Calculated properties

[LDA] SnIn2SrO6 (R-3) (remark: doubtful: it includes the strain energy of another functional's geometry): E_f = -2.2 eV per atom
[LDA] CoTaS5 (Cmcm): DOS near E_F (about ±0.4 eV) = 0.727 states/eV per atom